* Ge(111) surface with each topmost Ge atom bonded to one H atom, etch step (*Ge)3GeF + H2O(g) → (*Ge)2GeF(OH) + *GeH (H2O breaking the Ge-Ge back bond), in-plane cell area of 1.25 nm²: r2SCAN+rVV10 length of the new Ge-O bond in the product 1.80 Å, length of the new Ge-H bond in the product 1.55 Å